Relaxed structures from a DFT study of the reaction N-H* + Ge(NMe2)4 → N-Ge(NMe2)3* + HNMe2 (first ligand exchange) on β-Si3N4(0001) with 6.0 NH2 and 6.0 NH per nm²

They can include metastable forms, forms that only their symmetry keeps from distorting, and reference structures, such as a clean host or a free molecule. Many lattices were held, and may come from another functional. Learned potentials proposed many of the starting structures, and made any amorphous part.

A slab (8 C, 1 Ge, 69 H, 73 N and 45 Si atoms), relaxed in r2SCAN+rVV10 with the first 60 atoms held:
196
Lattice="13.1581 0 0 -6.5791 11.3953 0 0 0 30" pbc="T T F"
H 10.907 0.976 6
H 6.859 1.361 6
H 1.971 1.461 6
H 4.328 4.775 6
H 0.28 5.159 6
H 8.55 5.26 6
H -2.251 8.573 6
H 6.859 8.958 6
H 1.971 9.058 6
H 4.546 1.866 6.36
H -0.657 2.727 6.36
H 9.268 3.005 6.359
H -2.033 5.664 6.36
H 5.922 6.525 6.36
H 2.69 6.803 6.359
H 4.546 9.463 6.36
H -0.657 10.323 6.36
H -3.89 10.602 6.359
N 8.772 0 7.197
Si 10.487 0.212 7.197
Si 7.731 1.378 7.197
Si 1.52 2.207 7.197
N -0.203 2.392 7.197
N 4.609 2.426 7.197
N 8.752 2.779 7.197
N 2.193 3.798 7.197
Si 3.908 4.011 7.197
Si 1.152 5.177 7.197
Si 8.099 6.006 7.197
N -1.97 6.225 7.197
N 6.376 6.19 7.197
N 2.173 6.577 7.197
N -4.386 7.597 7.197
Si -2.672 7.809 7.197
Si 7.731 8.975 7.197
Si 1.52 9.804 7.197
N -0.203 9.989 7.197
N 4.609 10.023 7.197
N -4.406 10.375 7.197
N 4.386 0 8.649
N 10.985 1.02 8.649
N 1.97 1.372 8.649
N 6.782 1.406 8.649
Si 5.059 1.591 8.649
Si -1.152 2.42 8.649
Si 9.251 3.586 8.649
N -2.193 3.798 8.649
N 4.406 4.818 8.649
N 0.203 5.205 8.649
N 8.549 5.171 8.649
Si -1.52 5.39 8.649
Si 5.427 6.218 8.649
Si 2.672 7.384 8.649
N 4.386 7.597 8.649
N -2.173 8.617 8.649
N 1.97 8.969 8.649
N 6.782 9.003 8.649
Si 5.059 9.188 8.649
Si -1.152 10.017 8.649
Si -3.908 11.183 8.649
N 8.773 -0.001 10.129
Si 10.493 0.2 10.102
Si 7.739 1.389 10.099
Si 1.505 2.207 10.102
N -0.219 2.391 10.095
N 4.616 2.413 10.094
N 8.76 2.792 10.094
N 2.193 3.798 10.131
Si 3.914 3.999 10.102
Si 1.159 5.189 10.102
Si 8.085 6.006 10.101
N -1.961 6.211 10.095
N 6.36 6.19 10.095
N 2.181 6.59 10.094
N -4.386 7.597 10.132
Si -2.664 7.797 10.102
Si 7.739 8.987 10.101
Si 1.505 9.804 10.101
N -0.219 9.989 10.094
N 4.619 10.01 10.095
N -4.398 10.389 10.095
N 6.794 1.42 11.549
N 4.387 0.001 11.646
N 10.99 1 11.555
N 1.953 1.375 11.557
Si 5.076 1.588 11.555
Si -1.164 2.405 11.557
Si 9.246 3.6 11.555
N 10.965 3.796 11.648
N 4.411 4.801 11.557
N 0.215 5.215 11.556
N 8.531 5.174 11.556
Si -1.504 5.383 11.555
Si 5.415 6.208 11.556
Si 2.666 7.402 11.556
N 4.386 7.598 11.649
N -2.167 8.599 11.557
N 1.949 8.973 11.554
N 6.796 9.016 11.556
Si 5.076 9.185 11.556
Si -1.162 10.005 11.556
Si -3.91 11.199 11.555
N -0.157 2.418 12.938
N 4.564 2.453 12.937
N 8.752 2.724 12.937
N -2.016 6.247 12.939
N 6.423 6.222 12.937
N 2.175 6.517 12.933
N -0.159 10.014 12.938
N 4.563 10.049 12.939
N -4.398 10.32 12.937
Si 10.474 0.227 13.02
Si 7.724 1.36 13.009
Si 1.537 2.207 13.019
Si 3.897 4.024 13.018
Si 1.145 5.158 13.017
Si 8.117 6.008 13.017
Si -2.677 7.821 13.019
Si 7.73 8.959 13.014
Si 1.536 9.805 13.02
N 2.194 3.796 13.186
N -4.382 7.595 13.183
N 2.191 11.394 13.173
H 4.15 1.818 13.621
H 9.52 2.661 13.608
H -0.499 3.094 13.622
H -2.438 5.614 13.62
H 2.932 6.475 13.617
H 6.087 6.907 13.616
H 4.124 9.412 13.606
H -3.637 10.271 13.617
H -0.495 10.699 13.618
N 10.902 1.128 14.423
N 6.72 1.283 14.411
N 2.095 1.372 14.427
N 4.34 4.929 14.426
N 0.145 5.092 14.428
N 8.671 5.168 14.424
N -2.234 8.72 14.429
N 6.724 8.898 14.419
N 2.096 8.966 14.409
H 1.785 0.417 14.55
H 8.355 4.213 14.532
H 5.323 5.136 14.547
H 1.789 8.014 14.544
H 6.051 9.648 14.518
H 11.881 1.332 14.565
H 6.071 2.043 14.568
H -0.524 5.841 14.554
H -1.251 8.929 14.552
H 10.433 0.856 15.284
H 7.232 1.045 15.25
H 2.013 1.902 15.285
H 3.924 4.59 15.284
H 0.649 4.898 15.283
H 8.574 5.692 15.285
H -2.651 8.379 15.285
H 7.224 8.733 15.284
H 2.21 9.475 15.28
H 4.414 8.696 15.999
H 9.156 2.756 16.304
H 4.751 10.375 16.431
H 0.507 10.255 16.535
H 11.565 2.127 16.805
H 2.341 7.651 16.79
C 4.404 9.416 16.826
H 6.063 0.244 16.972
H 7.886 1.878 17.181
C 8.915 2.239 17.243
N 3.052 9.545 17.343
C -0.046 10.719 17.357
N 9.834 1.134 17.458
H 5.125 9.066 17.586
H -0.863 10.038 17.639
C 11.193 1.595 17.69
C 2.47 8.261 17.695
H 11.859 0.754 17.894
H 8.961 2.987 18.055
H 1.492 8.403 18.159
Ge 2.639 11.029 18.337
H 3.101 7.678 18.385
H 11.265 2.292 18.542
N 0.822 10.967 18.491
H 6.415 1.298 19.264
C 6.75 0.289 19.563
H -0.719 11.136 19.904
N 3.474 11.021 19.968
H 3.609 8.935 20.08
H 9.872 1.705 20.173
H 7.422 0.393 20.417
C 3.559 9.802 20.741
C 10.079 0.821 20.782
H 11.066 0.957 21.248
H 2.702 9.664 21.423
H 4.47 9.805 21.356
H 9.335 0.796 21.596

A slab (6 C, 1 Ge, 62 H, 72 N and 45 Si atoms), relaxed in r2SCAN+rVV10 with the first 60 atoms held:
186
Lattice="13.1581 0 0 -6.5791 11.3953 0 0 0 30" pbc="T T F"
H 10.907 0.976 6
H 6.859 1.361 6
H 1.971 1.461 6
H 4.328 4.775 6
H 0.28 5.159 6
H 8.55 5.26 6
H -2.251 8.573 6
H 6.859 8.958 6
H 1.971 9.058 6
H 4.546 1.866 6.36
H -0.657 2.727 6.36
H 9.269 3.005 6.359
H -2.033 5.664 6.36
H 5.922 6.525 6.36
H 2.689 6.803 6.359
H 4.546 9.463 6.36
H -0.657 10.323 6.36
H -3.89 10.602 6.359
N 8.772 0 7.197
Si 10.487 0.212 7.197
Si 7.731 1.379 7.197
Si 1.52 2.207 7.197
N -0.203 2.392 7.197
N 4.609 2.426 7.197
N 8.752 2.779 7.197
N 2.193 3.798 7.197
Si 3.908 4.011 7.197
Si 1.152 5.177 7.197
Si 8.099 6.006 7.197
N -1.97 6.225 7.197
N 6.376 6.191 7.197
N 2.173 6.577 7.197
N -4.386 7.597 7.197
Si -2.672 7.809 7.197
Si 7.731 8.975 7.197
Si 1.52 9.804 7.197
N -0.203 9.989 7.197
N 4.609 10.023 7.197
N -4.406 10.375 7.197
N 4.386 0 8.649
N 10.985 1.02 8.649
N 1.97 1.372 8.649
N 6.783 1.406 8.649
Si 5.059 1.591 8.649
Si -1.152 2.42 8.649
Si 9.251 3.586 8.649
N -2.193 3.799 8.649
N 4.406 4.818 8.649
N 0.203 5.205 8.649
N 8.549 5.171 8.649
Si -1.52 5.389 8.649
Si 5.427 6.218 8.649
Si 2.672 7.384 8.649
N 4.386 7.597 8.649
N -2.173 8.617 8.649
N 1.97 8.969 8.649
N 6.782 9.003 8.649
Si 5.059 9.188 8.649
Si -1.152 10.017 8.649
Si -3.908 11.183 8.649
Si 10.492 0.198 10.101
Si 7.741 1.387 10.098
Si 1.505 2.209 10.101
N -0.22 2.39 10.095
N 4.618 2.415 10.092
N 8.763 2.79 10.092
N 2.192 3.8 10.129
Si 3.913 3.998 10.1
Si 1.159 5.19 10.1
Si 8.085 6.007 10.101
N -1.961 6.211 10.095
N 6.359 6.191 10.096
N 2.181 6.593 10.097
N -4.385 7.597 10.13
Si -2.663 7.797 10.1
Si 7.739 8.986 10.1
Si 1.506 9.8 10.109
N -0.218 9.987 10.091
N 4.615 10.006 10.098
N -4.399 10.388 10.092
N 2.194 11.39 10.129
N 6.799 1.422 11.547
Si -1.166 10.011 11.548
Si -3.909 11.202 11.548
N 4.386 0.005 11.632
N 10.987 0.998 11.555
N 1.953 1.376 11.552
Si 5.082 1.588 11.55
Si -1.163 2.401 11.559
Si 9.248 3.6 11.552
N -2.191 3.795 11.647
N 4.411 4.799 11.556
N 0.215 5.217 11.554
N 8.532 5.174 11.554
Si -1.505 5.382 11.555
Si 5.415 6.205 11.557
Si 2.663 7.4 11.563
N -2.164 8.6 11.553
N 1.937 8.968 11.576
N 6.795 9.014 11.554
Si 5.075 9.183 11.56
N 4.384 7.595 11.656
N -0.157 2.402 12.94
N 4.575 2.447 12.935
N 8.753 2.728 12.933
N -2.02 6.247 12.938
N 6.421 6.219 12.939
N 2.184 6.505 12.947
N -0.172 10.048 12.931
N 4.572 10.053 12.944
N -4.392 10.324 12.928
Si 10.472 0.225 13.019
Si 7.722 1.368 13.012
Si 1.538 2.198 13.018
Si 3.901 4.01 13.012
Si 1.144 5.142 13.013
Si 8.117 6.008 13.015
Si -2.681 7.824 13.012
Si 7.734 8.968 13.009
Si 1.517 9.819 13.04
N 8.771 -0.001 13.169
N 2.198 3.787 13.176
N -4.384 7.597 13.175
H 4.18 1.812 13.629
H 9.511 2.677 13.615
H -0.498 3.071 13.632
H -2.463 5.615 13.608
H 2.974 6.398 13.588
H 6.09 6.907 13.617
H -3.637 10.278 13.613
H -0.505 10.751 13.595
H 4.25 9.434 13.686
H 1.774 7.927 14.32
N 10.882 1.132 14.431
N 6.749 1.282 14.424
N 2.105 1.369 14.426
N 4.337 4.918 14.419
N 0.132 5.055 14.409
N 8.681 5.178 14.423
N -2.23 8.734 14.412
N 6.761 8.905 14.431
H 8.378 4.221 14.549
H 5.319 5.126 14.546
H -0.568 5.778 14.507
N 1.915 8.929 14.461
H -1.248 8.972 14.479
H 1.789 0.418 14.56
H 11.856 1.303 14.635
H 6.121 2.042 14.64
H 6.075 9.628 14.607
H 7.274 0.936 15.224
H 10.358 0.852 15.251
H 2.034 1.907 15.279
H 3.913 4.587 15.277
H 0.637 4.916 15.275
H 8.608 5.709 15.281
H -2.583 8.364 15.285
H 7.296 8.697 15.264
H 3.947 7.215 15.672
H -0.008 7.532 15.821
H 5.553 7.671 16.215
Ge 2.286 9.341 16.182
H -0.355 10.22 16.21
C 4.488 7.761 16.448
N 4.109 9.171 16.447
N 1.557 10.996 16.662
C 0.204 7.46 16.89
C 0.146 10.793 16.995
H 6.218 0.369 17.058
H 0.147 6.397 17.173
N 1.514 7.99 17.182
H 5.975 9.717 17.185
H 4.791 11.014 17.202
H 9.766 0.743 17.372
H 4.296 7.259 17.411
H -0.605 7.981 17.435
C 4.916 9.944 17.368
C 8.769 0.429 17.68
H 8.171 1.34 17.813
H -0.003 10.273 17.955
H 4.725 9.734 18.436
C 1.814 7.982 18.597
H 2.271 11.341 18.669
H 2.798 8.423 18.784
H 1.834 6.953 18.985
H 1.074 8.54 19.2

A slab (6 C, 1 Ge, 62 H, 72 N and 45 Si atoms), relaxed in r2SCAN+rVV10 with the first 60 atoms held:
186
Lattice="13.1581 0 0 -6.5791 11.3953 0 0 0 30" pbc="T T F"
H 10.907 0.976 6
H 6.859 1.361 6
H 1.971 1.461 6
H 4.328 4.775 6
H 0.28 5.159 6
H 8.55 5.26 6
H -2.251 8.573 6
H 6.859 8.958 6
H 1.971 9.058 6
H 4.546 1.866 6.36
H -0.657 2.727 6.36
H 9.269 3.005 6.359
H -2.033 5.664 6.36
H 5.922 6.525 6.36
H 2.689 6.803 6.359
H 4.546 9.463 6.36
H -0.657 10.323 6.36
H -3.89 10.602 6.359
N 8.772 0 7.197
Si 10.487 0.212 7.197
Si 7.731 1.379 7.197
Si 1.52 2.207 7.197
N -0.203 2.392 7.197
N 4.609 2.426 7.197
N 8.752 2.779 7.197
N 2.193 3.798 7.197
Si 3.908 4.011 7.197
Si 1.152 5.177 7.197
Si 8.099 6.006 7.197
N -1.97 6.225 7.197
N 6.376 6.191 7.197
N 2.173 6.577 7.197
N -4.386 7.597 7.197
Si -2.672 7.809 7.197
Si 7.731 8.975 7.197
Si 1.52 9.804 7.197
N -0.203 9.989 7.197
N 4.609 10.023 7.197
N -4.406 10.375 7.197
N 4.386 0 8.649
N 10.985 1.02 8.649
N 1.97 1.372 8.649
N 6.783 1.406 8.649
Si 5.059 1.591 8.649
Si -1.152 2.42 8.649
Si 9.251 3.586 8.649
N -2.193 3.799 8.649
N 4.406 4.818 8.649
N 0.203 5.205 8.649
N 8.549 5.171 8.649
Si -1.52 5.389 8.649
Si 5.427 6.218 8.649
Si 2.672 7.384 8.649
N 4.386 7.597 8.649
N -2.173 8.617 8.649
N 1.97 8.969 8.649
N 6.782 9.003 8.649
Si 5.059 9.188 8.649
Si -1.152 10.017 8.649
Si -3.908 11.183 8.649
Si 10.492 0.199 10.101
Si 7.741 1.387 10.099
Si 1.505 2.21 10.1
N -0.22 2.392 10.094
N 4.619 2.415 10.093
N 8.763 2.79 10.093
N 2.192 3.801 10.129
Si 3.914 3.998 10.1
Si 1.158 5.19 10.101
Si 8.085 6.006 10.101
N -1.962 6.211 10.095
N 6.36 6.191 10.095
N 2.179 6.593 10.096
N -4.386 7.596 10.129
Si -2.665 7.797 10.099
Si 7.738 8.987 10.099
Si 1.506 9.799 10.112
N -0.217 9.987 10.092
N 4.614 10.006 10.096
N -4.399 10.388 10.091
N 2.194 11.39 10.131
N 1.955 1.377 11.55
N 6.8 1.418 11.549
N -2.166 8.602 11.549
Si -1.165 10.012 11.548
Si -3.909 11.202 11.547
N 4.386 0.005 11.634
N 10.989 0.999 11.554
Si 5.083 1.587 11.552
Si -1.163 2.405 11.558
Si 9.245 3.599 11.556
N 4.413 4.798 11.555
N 0.213 5.219 11.555
N 8.53 5.173 11.555
Si -1.508 5.386 11.558
Si 5.415 6.204 11.555
Si 2.663 7.399 11.561
N 1.935 8.966 11.581
N 6.792 9.015 11.552
Si 5.073 9.181 11.557
N -2.193 3.798 11.652
N 4.383 7.594 11.654
N -0.152 2.415 12.934
N 4.58 2.449 12.937
N 8.749 2.725 12.938
N 6.419 6.219 12.939
N -2.022 6.257 12.941
N 2.189 6.502 12.944
N -0.173 10.045 12.935
N 4.561 10.047 12.939
N -4.4 10.327 12.925
Si 10.472 0.224 13.017
Si 7.722 1.362 13.019
Si 1.542 2.2 13.016
Si 3.906 4.012 13.014
Si 1.146 5.14 13.011
Si 8.114 6.009 13.014
Si -2.691 7.832 13.008
Si 7.727 8.971 13.008
Si 1.516 9.812 13.051
N 2.203 3.788 13.175
N 8.766 7.599 13.172
N 2.192 11.39 13.18
H 4.186 1.815 13.632
H 9.508 2.671 13.621
H -0.486 3.091 13.623
H -2.47 5.624 13.608
H 2.982 6.386 13.58
H 6.088 6.908 13.616
H -3.644 10.274 13.609
H -0.503 10.761 13.587
H 4.204 9.421 13.659
H 1.788 7.909 14.295
N 10.917 1.136 14.413
N 6.741 1.261 14.423
N 2.103 1.37 14.425
N 4.34 4.923 14.417
N 0.136 5.057 14.408
N 8.682 5.181 14.421
N -2.267 8.77 14.395
N 6.749 8.916 14.427
H 11.901 1.33 14.543
H -0.571 5.775 14.49
N 1.927 8.908 14.466
H -1.295 9.043 14.466
H 1.788 0.417 14.555
H 8.383 4.224 14.552
H 5.321 5.129 14.554
H 6.08 9.658 14.589
H 6.109 2.007 14.67
H 7.207 0.819 15.21
H 10.487 0.795 15.262
H 2.022 1.907 15.279
H 3.896 4.621 15.275
H 0.648 4.957 15.275
H 8.618 5.715 15.278
H 4.081 7.504 15.314
H -2.62 8.413 15.274
H 7.275 8.709 15.267
H -0.286 7.609 15.662
Ge 2.096 9.256 16.238
C 4.389 7.778 16.325
H 5.483 7.782 16.338
H -0.568 10.257 16.543
C -0.138 7.494 16.736
N 3.878 9.094 16.689
N 1.426 10.92 16.705
H -0.312 6.438 16.988
H 4.04 6.987 17.014
H 6.201 0.504 17.144
H 9.834 0.497 17.066
H 8.412 1.548 17.085
N 1.204 7.882 17.102
C 0.051 10.89 17.185
H -0.918 8.079 17.26
C 8.786 0.551 17.364
H 5.47 9.858 17.827
C 4.431 9.523 17.962
H -0.042 10.531 18.223
H 3.867 10.349 18.394
H 8.747 0.485 18.465
C 1.44 7.745 18.523
H 4.451 8.711 18.707
H 1.282 6.702 18.832
H 2.469 8.01 18.772
H 0.767 8.369 19.139

A slab (6 C, 1 Ge, 62 H, 72 N and 45 Si atoms), relaxed in r2SCAN+rVV10 with the first 60 atoms held:
186
Lattice="13.1581 0 0 -6.5791 11.3953 0 0 0 30" pbc="T T F"
H 10.907 0.976 6
H 6.859 1.361 6
H 1.971 1.461 6
H 4.328 4.775 6
H 0.28 5.159 6
H 8.55 5.26 6
H -2.251 8.573 6
H 6.859 8.958 6
H 1.971 9.058 6
H 4.546 1.866 6.36
H -0.657 2.727 6.36
H 9.269 3.005 6.359
H -2.033 5.664 6.36
H 5.922 6.525 6.36
H 2.689 6.803 6.359
H 4.546 9.463 6.36
H -0.657 10.323 6.36
H -3.89 10.602 6.359
N 8.772 0 7.197
Si 10.487 0.212 7.197
Si 7.731 1.379 7.197
Si 1.52 2.207 7.197
N -0.203 2.392 7.197
N 4.609 2.426 7.197
N 8.752 2.779 7.197
N 2.193 3.798 7.197
Si 3.908 4.011 7.197
Si 1.152 5.177 7.197
Si 8.099 6.006 7.197
N -1.97 6.225 7.197
N 6.376 6.191 7.197
N 2.173 6.577 7.197
N -4.386 7.597 7.197
Si -2.672 7.809 7.197
Si 7.731 8.975 7.197
Si 1.52 9.804 7.197
N -0.203 9.989 7.197
N 4.609 10.023 7.197
N -4.406 10.375 7.197
N 4.386 0 8.649
N 10.985 1.02 8.649
N 1.97 1.372 8.649
N 6.783 1.406 8.649
Si 5.059 1.591 8.649
Si -1.152 2.42 8.649
Si 9.251 3.586 8.649
N -2.193 3.799 8.649
N 4.406 4.818 8.649
N 0.203 5.205 8.649
N 8.549 5.171 8.649
Si -1.52 5.389 8.649
Si 5.427 6.218 8.649
Si 2.672 7.384 8.649
N 4.386 7.597 8.649
N -2.173 8.617 8.649
N 1.97 8.969 8.649
N 6.782 9.003 8.649
Si 5.059 9.188 8.649
Si -1.152 10.017 8.649
Si -3.908 11.183 8.649
Si 10.491 0.199 10.097
Si 7.739 1.387 10.099
Si 1.506 2.208 10.101
N -0.218 2.394 10.093
N 4.613 2.411 10.093
N 8.759 2.791 10.091
N 2.193 3.8 10.13
Si 3.914 3.998 10.099
Si 1.159 5.19 10.103
Si 8.085 6.008 10.1
N -1.96 6.212 10.094
N 6.359 6.191 10.094
N 2.182 6.593 10.096
N -4.387 7.598 10.128
Si -2.665 7.796 10.099
Si 7.738 8.987 10.1
Si 1.506 9.801 10.109
N -0.219 9.985 10.097
N 4.615 10.008 10.095
N -4.401 10.389 10.093
N 2.193 11.392 10.126
N 10.99 1.005 11.544
N 6.79 1.418 11.549
Si 9.248 3.604 11.55
N 1.952 1.376 11.556
Si 5.073 1.58 11.551
Si -1.163 2.408 11.554
N -2.191 3.8 11.643
N 4.414 4.797 11.554
N 0.219 5.223 11.559
N 8.533 5.176 11.551
Si -1.503 5.386 11.556
Si 5.417 6.205 11.556
Si 2.669 7.402 11.558
N -2.17 8.598 11.551
N 1.946 8.971 11.575
N 6.793 9.018 11.554
Si 5.074 9.189 11.559
Si -1.164 10.002 11.559
Si -3.914 11.198 11.554
N -2.196 11.391 11.643
N 4.388 7.599 11.655
N -0.159 2.416 12.937
N 4.57 2.438 12.937
N 8.749 2.733 12.927
N 6.424 6.217 12.937
N -2.013 6.252 12.938
N 2.2 6.509 12.944
N -0.167 10.016 12.946
N 4.564 10.065 12.942
N -4.406 10.322 12.937
Si 10.466 0.243 13.008
Si 7.722 1.371 13.006
Si 1.534 2.204 13.02
Si 3.903 4.007 13.01
Si 1.148 5.155 13.021
Si 8.119 6.005 13.015
Si -2.682 7.822 13.012
Si 7.725 8.958 13.013
Si 1.528 9.82 13.041
N 8.764 0.007 13.15
N 2.197 3.793 13.18
N 8.77 7.596 13.173
H 4.164 1.808 13.629
H 9.515 2.667 13.602
H -0.508 3.077 13.631
H -2.431 5.621 13.623
H 2.997 6.387 13.574
H 6.089 6.901 13.617
H 4.15 9.434 13.629
H -3.64 10.269 13.611
H -0.535 10.653 13.651
H 1.884 7.949 14.282
N 10.845 1.176 14.404
N 2.091 1.37 14.43
N 4.353 4.91 14.409
N 0.15 5.103 14.431
N 8.685 5.176 14.42
N -2.273 8.726 14.421
N 6.718 8.892 14.421
H 1.777 0.414 14.542
N 6.769 1.318 14.451
H 8.393 4.216 14.547
H 5.334 5.119 14.537
H -0.516 5.858 14.541
N 2.041 8.949 14.452
H 6.077 9.665 14.546
H 11.81 1.352 14.639
H 6.128 2.088 14.599
H -1.301 8.868 14.67
H 10.287 0.894 15.203
H -2.809 8.44 15.231
H 7.37 1.181 15.259
H 1.979 1.896 15.287
H 3.919 4.599 15.268
H 0.668 4.953 15.288
H 8.625 5.704 15.28
H 7.216 8.685 15.277
H 3.797 7.316 15.583
H 4.388 10.076 16.056
Ge 1.716 9.288 16.216
H -0.557 11.234 16.289
H -1.92 10.172 16.562
C 3.701 7.256 16.668
N -0.05 9.239 16.728
N 2.55 10.898 16.697
H 3.711 6.192 16.947
H -1.564 7.786 16.889
C -0.9 10.397 16.901
C 3.972 10.618 16.911
H 11.108 0.162 17.015
H 4.603 7.713 17.114
N 2.479 7.878 17.124
H 0.079 7.199 17.201
C -0.596 8.046 17.341
H 7.554 0.476 17.717
H 4.159 10.023 17.82
C 8.605 0.225 17.851
H 9.162 1.164 17.968
H -0.968 10.72 17.954
H -0.768 8.173 18.424
C 2.378 7.881 18.569
H 2.126 11.065 18.8
H 1.507 8.453 18.9
H 2.27 6.856 18.954
H 3.27 8.315 19.053

A slab (6 C, 1 Ge, 62 H, 72 N and 45 Si atoms), relaxed in r2SCAN+rVV10 with the first 60 atoms held:
186
Lattice="13.1581 0 0 -6.5791 11.3953 0 0 0 30" pbc="T T F"
H 10.907 0.976 6
H 6.859 1.361 6
H 1.971 1.461 6
H 4.328 4.775 6
H 0.28 5.159 6
H 8.55 5.26 6
H -2.251 8.573 6
H 6.859 8.958 6
H 1.971 9.058 6
H 4.546 1.866 6.36
H -0.657 2.727 6.36
H 9.268 3.005 6.359
H -2.033 5.664 6.36
H 5.922 6.525 6.36
H 2.69 6.803 6.359
H 4.546 9.463 6.36
H -0.657 10.323 6.36
H -3.89 10.602 6.359
N 8.772 0 7.197
Si 10.487 0.212 7.197
Si 7.731 1.378 7.197
Si 1.52 2.207 7.197
N -0.203 2.392 7.197
N 4.609 2.426 7.197
N 8.752 2.779 7.197
N 2.193 3.798 7.197
Si 3.908 4.011 7.197
Si 1.152 5.177 7.197
Si 8.099 6.006 7.197
N -1.97 6.225 7.197
N 6.376 6.19 7.197
N 2.173 6.577 7.197
N -4.386 7.597 7.197
Si -2.672 7.809 7.197
Si 7.731 8.975 7.197
Si 1.52 9.804 7.197
N -0.203 9.989 7.197
N 4.609 10.023 7.197
N -4.406 10.375 7.197
N 4.386 0 8.649
N 10.985 1.02 8.649
N 1.97 1.372 8.649
N 6.782 1.406 8.649
Si 5.059 1.591 8.649
Si -1.152 2.42 8.649
Si 9.251 3.586 8.649
N -2.193 3.798 8.649
N 4.406 4.818 8.649
N 0.203 5.205 8.649
N 8.549 5.171 8.649
Si -1.52 5.39 8.649
Si 5.427 6.218 8.649
Si 2.672 7.384 8.649
N 4.386 7.597 8.649
N -2.173 8.617 8.649
N 1.97 8.969 8.649
N 6.782 9.003 8.649
Si 5.059 9.188 8.649
Si -1.152 10.017 8.649
Si -3.908 11.183 8.649
Si 10.491 0.2 10.098
Si 7.739 1.387 10.099
Si 1.506 2.208 10.101
N -0.218 2.394 10.094
N 4.613 2.411 10.093
N 8.76 2.791 10.092
N 2.193 3.799 10.131
Si 3.914 3.997 10.099
Si 1.159 5.19 10.103
Si 8.085 6.008 10.1
N -1.96 6.212 10.095
N 6.359 6.191 10.095
N 2.182 6.592 10.097
N -4.387 7.598 10.129
Si -2.665 7.797 10.1
Si 7.737 8.988 10.101
Si 1.506 9.801 10.11
N -0.219 9.985 10.098
N 4.615 10.008 10.096
N -4.401 10.39 10.094
N 2.192 11.392 10.127
N 10.99 1.004 11.545
N 6.79 1.418 11.549
Si 9.249 3.604 11.55
N 1.953 1.376 11.555
Si 5.073 1.579 11.551
Si -1.163 2.408 11.555
N -2.19 3.8 11.645
N 4.414 4.797 11.554
N 0.219 5.223 11.56
N 8.534 5.177 11.552
Si -1.502 5.386 11.556
Si 5.417 6.205 11.556
Si 2.669 7.402 11.558
N -2.171 8.598 11.552
N 1.945 8.97 11.576
N 6.793 9.018 11.555
Si 5.074 9.189 11.559
Si -1.165 10.002 11.559
Si -3.915 11.198 11.555
N -2.197 11.391 11.643
N 4.388 7.599 11.655
N -0.158 2.415 12.938
N 4.57 2.438 12.937
N 8.75 2.733 12.927
N 6.424 6.217 12.936
N -2.011 6.253 12.938
N 2.2 6.51 12.945
N -0.169 10.016 12.946
N 4.563 10.063 12.942
N -4.407 10.323 12.938
Si 10.465 0.242 13.009
Si 7.722 1.371 13.007
Si 1.535 2.205 13.02
Si 3.904 4.007 13.01
Si 1.149 5.155 13.021
Si 8.119 6.005 13.015
Si -2.681 7.822 13.013
Si 7.725 8.958 13.013
Si 1.526 9.82 13.042
N 8.764 0.007 13.151
N 2.198 3.793 13.181
N 8.77 7.596 13.174
H 4.158 1.807 13.626
H 9.516 2.668 13.602
H -0.508 3.075 13.633
H -2.428 5.621 13.624
H 2.999 6.386 13.573
H 6.087 6.898 13.618
H 4.151 9.433 13.63
H -3.641 10.269 13.611
H -0.538 10.651 13.653
H 1.878 7.948 14.282
N 10.847 1.173 14.405
N 2.099 1.373 14.427
N 4.355 4.909 14.409
N 0.153 5.104 14.433
N 8.682 5.176 14.421
N -2.274 8.725 14.423
N 6.718 8.893 14.422
N 6.77 1.322 14.453
H 5.337 5.114 14.54
H -0.51 5.86 14.547
N 2.035 8.948 14.454
H 6.077 9.666 14.545
H 1.786 0.42 14.552
H 11.814 1.347 14.637
H 6.125 2.09 14.592
H 8.39 4.217 14.55
H -1.303 8.866 14.677
H 10.293 0.889 15.206
H -2.813 8.438 15.23
H 7.375 1.2 15.26
H 2.02 1.906 15.283
H 3.917 4.602 15.267
H 0.672 4.948 15.288
H 8.626 5.706 15.281
H 7.215 8.688 15.279
H 3.76 7.287 15.581
H 4.379 10.063 16.055
Ge 1.706 9.287 16.217
H -0.563 11.243 16.265
H -1.93 10.191 16.558
C 3.67 7.235 16.666
N -0.064 9.25 16.722
N 2.547 10.891 16.702
H -1.594 7.82 16.915
C -0.907 10.416 16.888
C 3.968 10.602 16.913
H 11.109 0.143 17.022
H 3.671 6.172 16.952
H 4.579 7.685 17.104
N 2.456 7.871 17.126
H 0.045 7.211 17.202
C -0.615 8.067 17.35
H 7.559 0.483 17.717
H 4.153 10.001 17.819
C 8.605 0.216 17.858
H -0.967 10.751 17.938
H 9.173 1.147 17.985
H -0.768 8.2 18.435
C 2.361 7.878 18.571
H 2.111 11.049 18.805
H 1.497 8.459 18.904
H 2.243 6.854 18.959
H 3.259 8.303 19.052
